ruthenium oxide [P42/mnm], V_O–N complex, N uptake from NH3 with H2 evolution, at a site bordered by 3 Ru, counting the cost of creating the vacancy by moving one O to its elemental phase by PBEsol on rescaled r2SCAN geometries (remark: not checked against measurements; run without spin, though r2SCAN would give the crystal moments) -> solution energy E_sol excluding zero-point energy 3.46 eV, energy of dissolution (r2SCAN ZPVE included) 3.05 eV
amorphous Y2O3, reaction Y-O + H2 → Y-H + H-O of one molecule with one Y-O bond, at one 2.29 Å bond picked as typical, with the attacked Y bonded to 6 O, and the leaving O to 4 Y at angles of 99°, 114° and 120° to the bond by r2SCAN+rVV10 (remark: a learned potential made the glass; other bonds change too; the molecule splits at another bond first; the attacked bond doesn't fully break) -> zero-point vibrational energy correction to the reaction energy (isolated molecule and bare glass as reactants) 0.21 eV
polar o-Hf0.5Zr0.5O2 with 3.12% of the cations replaced by Zn and 1.56% of the O sites left vacant as compensation, Zr16Hf15ZnO63 SQS (one configuration), (001) film strained biaxially by 0%, collective polarization reversal, anions crossing the cation planes, Pbcm-mediated by HSE06 on r2SCAN+rVV10 geometries -> calculated bandgap energy (at the transition state) 4.91 eV
Co(Me-amd)2 adsorbed on Si-terminated CoSi2(111), Me-amd: N,N'-dimethylacetamidinate by RPBE//rev-vdW-DF2 (remark: the same calculation in rev-vdW-DF2 missed its lab check on binding energies) -> harmonic free energy of adsorption at 10 Pa and 200 °C 0.14 eV
gas-phase protolysis Pt(MeCp)(CH3)3 + CH3C(O)OH → Pt(CH3C(O)O)(MeCp)(CH3)2 + CH4 by PBE0-D3(BJ)//ωB97X-D3(BJ) (remark: the same calculation in ωB97M-V missed its lab check on activation energies) -> enthalpy of the singlet transition state relative to the separated reactants at 298 K 108.0 kJ/mol
Ga2O3 (amorphous), Ga atom (bonded to 4 O; 3.67 Å from the defect) at interstitial H (charge +1; as a hydroxyl; nearest metals Ga at 2.3 Å, Ga at 2.6 Å, Ga at 2.7 Å, Ga at 2.7 Å and Ga at 2.9 Å) by r2SCAN meta-GGA (remark: such values missed their lab check; a learned potential made the glass; the sign means little, as η is near 1) -> C_Q(⁷¹Ga) -20.3 MHz, quadrupole asymmetry parameter η 1
polar orthorhombic (Pca21) HfO2 with Y on 6.25% of the cation sites and Nb on 6.25% of the cation sites, Hf28Y2Nb2O64 SQS (one configuration), (001) film strained biaxially by -2%, collective polarization reversal, anions crossing the cation planes, Pbcm-mediated by r2SCAN+rVV10 (remark: this method missed its lab check; real films switch at far lower fields) -> intrinsic coercive field from max. dE/dP along the path, forward switching 20.3 MV/cm, intrinsic coercive field for backward switching, from the steepest slope of the energy path 20.7 MV/cm
NH2-terminated α-cristobalite SiO2(101) (4.9 NH2/nm²), Br atom (no bond to the surface; accepting 2 H bonds from N) of reacted HBr (split into Br (with no bond to the surface) and H (on N)), 0.61 nm⁻² coverage by r2SCAN ΔSCF on r2SCAN+rVV10 geometries (remark: not checked against measurements; one of several forms of this termination; the surface is metastable, as it has a lower form; other products may be lower) -> ΔBE(Br 3d5/2) vs. Br bonded to H in HBr(g) -5.92 eV, initial-state component of the Br 3d5/2 binding energy shift with respect to Br bound to H in gaseous HBr -4.18 eV, Br 3d5/2 BE shift due to final-state effects, referenced to Br bound to H in HBr vapor -1.74 eV